the reaction SiHCl3* → SiHCl2* + Cl* on Si-terminated MnP-type RhSi(011) (axes b < a < c) precovered with 7.6 Cl per nm² (1.58 nm² cell) was studied in optB88-vdW//rev-vdW-DF2 (remark: the same calculation in rev-vdW-DF2 missed its lab check on clean surfaces' barriers; the layer rearranges into a higher form than its reference, and a lower one may exist), where its activation barrier relative to the adsorbed reactant equals 2.15 eV and its energy of the activated complex relative to the reactant in the gas phase equals 1.69 eV.
interstitial H in amorphous In-Ga oxide (In:Ga = 1:1) (180-atom sample no. 3) was studied in HISS + transition-state theory with r2SCAN prefactors (remark: a learned potential made the glass; the activation energy is too high, to judge by measurements), where its lg(D / cm² s⁻¹) at 100 °C for q = +1 equals -20.0, its lg(D / cm² s⁻¹) at 200 °C for q = +1 equals -15.9 and its lg(D / cm² s⁻¹) at 300 °C for q = +1 equals -13.3.
Within r2SCAN+rVV10, a surface Zr atom (bonded to 6 O, and to Cl of the adsorbate; 1.5 Å below the adsorbate-free surface's top heavy atom; one of 2 alike) beside intact adsorbed SiHCl3 on hydroxylated m-ZrO2(-111) at a bridging OH coverage of 4.5 nm⁻² (0.75 nm⁻² coverage) (remark: at best metastable, as a reacted form is lower; a bond of the surface opens) is found to have a shortest Zr-O bond distance of 2.05 angstrom, a longest Zr–O bond length of 2.31 angstrom and a Zr–Cl(ads) bond length of 2.81 angstrom.
Within DFT-PBEsol, polar orthorhombic (Pca21) ZrO2 with Ca on 6.25% of the cation sites and Nb on 12.5% of the cation sites (stress-free, one quasi-random Zr26Nb4Ca2O64 cell, single domain, axis 1 the long one and 3 along the polarization as counted from fluorite) (remark: not checked against measurements) is found to have an elastic stiffness constant C11 of 322 GPa, an elastic stiffness constant C22 of 356 GPa, an elastic stiffness constant C33 of 357 GPa, an elastic stiffness constant C23 of 124 GPa, an elastic stiffness constant C13 of 106 GPa and an elastic stiffness constant C12 of 127 GPa.
Within rev-vdW-DF2, the band of the symmetric Mo-O stretch of O bonded to Mo (one mode per cell) at the reacting site after the step O-H* + MoO2Cl2 → O-MoO2Cl* + HCl on OH-terminated 4H-SiC(0001) (one OH per surface Si atom) (cell area 1.0 nm²) (remark: not checked against measurements; an idealized termination; the product may have lower forms) is found to have an IR intensity per cell with the field normal to the surface of 27 km/mol.
gaseous Al(NMe2)3 (name: tris(dimethylamido)aluminium) was studied in G0W0@ωB97X-D3(BJ)//ωB97X-D3(BJ), where its IE of occupied level 1, numbered from the top with degenerate levels merged equals 8.2 eV.
Ca on Al's site next to F on O's site in α-Al2O3 (R-3c) (charge +1, spin 1/2, about C1 symmetry, nucleus: Ca with 5 O at 2.07 to 2.30 Å and 1 F at 2.10 Å, part of the defect, 4.06 Å from the atom with the most spin) was studied in DFT-HSE06, where its atomic spin population (Voronoi partitioning) equals 0.014 electrons, its PAW-sphere s spin population of the atom equals 0.003 electrons, its Np↑ − Np↓ in the atom's PAW sphere equals 0.006 electrons and its Nd↑ − Nd↓ in the atom's PAW sphere equals 0.007 electrons.
Within HSE06 ΔSCF on r2SCAN geometries, a Zn atom (neighbours O at 1.93, 1.93 and 1.99 Å; H at 1.70 Å; nearest metal Ga at 2.95 Å; 1.7 Å from the defect) at interstitial H (charge -1; as H on metal; nearest metals Zn at 1.7 Å, Ga at 1.7 Å, Ga at 2.7 Å, Zn at 2.8 Å and Zn at 3.1 Å) in amorphous gallium-zinc oxide (1:2 Ga:Zn) (remark: not checked against measurements; a learned potential made the glass; usually not the lowest form at this charge; without the cell's charged background, about 0.2 eV higher per unit of positive charge) is found to have an EB(Zn 2p) − ⟨EB(Zn 2p, defect-free film)⟩ of 0.15 eV.
Within HSE06 on r2SCAN geometries, an O atom (bonded to 2 In, 1 Ga and 1 Zn at 1.87 to 2.26 Å) in amorphous mixed oxide of indium, gallium and zinc in the atomic proportions 10:1:1 (quenched sample no. 7, free of defects) (remark: such values missed their lab check; a learned potential made the glass) is found to have a ¹⁷O quadrupolar coupling constant C_Q of -1.27 MHz.
Within DFT-PBEsol, the band of the bend of GeH bonded to three Ge (2 modes per cell) at the reacting site before the step O-H* + Hf(NMe2)4 → O-Hf(NMe2)3* + HNMe2 on OH/H-terminated Ge(100)-(2×1) (one of each per dimer, all OH on the same side of the dimer row) (cell area 1.3 nm²) (remark: not checked against measurements) is found to have an IR intensity per cell with the field normal to the surface of 0.3 km/mol.
An O atom (bonded to 2 Ga and 2 Zn; 2.62 Å from the defect) at an O vacancy holding one H (charge +1; as H on metal; the missing O was bonded to 1 Ga and 3 Zn; nearest metals Ga at 1.8 Å, Zn at 2.0 Å, Zn at 2.3 Å, Zn at 2.8 Å and Ga at 3.4 Å) in amorphous mixed oxide of indium, gallium and zinc in the atomic proportions 1:3:6 was studied in DFT-r2SCAN (remark: such values missed their lab check; a learned potential made the glass), where its ¹⁷O quadrupolar coupling constant C_Q equals -2.35 MHz and its quadrupole asymmetry parameter η equals 0.55.
Within DFT-HSE06, a Si dangling bond (backed by three C) near the interface of nitrided SiO2 on the polar faces of 4H-SiC (0.7 Å into the 4H-SiC from interface 1, the Si face, (0001), of 4H-SiC against nitrided SiO2, total charge 0, reaction: Si• + H2S → Si-SH + H) (remark: one path at one site in one model; the bonds that change differ from those named; not checked against measurements) is found to have a relative energy of the initial state (zero: separated neutral dangling bond and H2S gas molecule) of 0.93 eV and an apparent reaction barrier measured from the isolated neutral dangling bond and gaseous H2S of 1.17 eV.
An O atom (neighbours Ga at 1.79 Å (which has 4 O), Ga at 1.86 Å (4 O), Ga at 2.02 Å (5 O)) in amorphous mixed oxide of indium, gallium and zinc in the atomic proportions 1:3:2 (non-defective cell, melt-quench realization 6, spectrum broadened by 1 eV, photon energies calibrated using the experimental ZnO peak) was studied in r2SCAN with a full core hole (remark: such values missed their lab check; a learned potential made the glass), where its X-ray absorption onset E_onset at the O K edge (0.25 Mb criterion) equals 532.92 eV, its center of gravity of the O K-edge absorption from 528 to 548 eV equals 538.83 eV, its 1st peak energy in O K-XANES (of 2 peaks) equals 535.0 eV and its energy position of oxygen K-edge XANES peak 2 of 2 equals 540.8 eV.
Within RPBE ΔSCF on r2SCAN+rVV10 geometries, a C atom (in C2H6N; bonded to 3 H and N; one of 2 alike) of the adsorbed product of the step SiMe3(NMe2) → SiMe3* + NMe2* on pristine Au(111) (0.86 nm⁻² coverage) (remark: its lab check passed, but had no case like this; the real surface's full reconstruction is left out; the product may have lower forms) is found to have a C 1s BE (vs. EF, one-point calibration to experiment) of 284.73 eV.
Within DFT-PBEsol, 6-atom Mn cluster on CH3-covered Si(111) with full coverage of one CH3 on each top-layer Si atom (lowest-lying isomer found, unreacted with the support) (remark: the same calculation in r2SCAN+rVV10 missed its lab check; may include a change of the surface itself; includes a change of depth between the clusters; rests on an intact structure that is metastable against reacting with the surface; a cluster changed between flat and heaped in this method; its magnetic state differs between methods; the flat form isn't level) is found to have an energy to split into supported clusters of 4 and 2 atoms of 1.43 eV.
A surface Co atom (bonded to 9 Co, and to B and Cl of the adsorbate; 0.1 Å above the adsorbate-free surface's top heavy atom; one of 3 alike) beside the adsorbed product of the step BCl3 → BCl2* + Cl* on pristine Co(0001) (1.19 nm⁻² coverage) was studied in PBEsol ΔSCF on r2SCAN+rVV10 geometries (remark: its lab check passed, but had no case like this; the product may have lower forms; about the mean of a spin-split line), where its Co 2p3/2 relative binding energy (substrate line set to zero) equals -0.08 eV.